Simulation summary

* K2NbClF6 [Fmm2]: PET-MAD, harmonic (on a structure that the potential relaxed and DFT didn't) lowest zone-center optical phonon frequency (MLIP, imaginary shown as negative) 59 1/cm, highest Γ-point phonon frequency without LO-TO splitting (machine-learning potential) 610 1/cm, lowest phonon frequency at cell-doubling wavevectors from a machine-learning potential (negative if imaginary) 31 1/cm, most negative phonon frequency (MLIP, 0 if no imaginary modes) 0 1/cm, upper limit of the phonon spectrum predicted by an ML potential 626 1/cm, mean phonon frequency ⟨ω⟩ (MLIP) 251 1/cm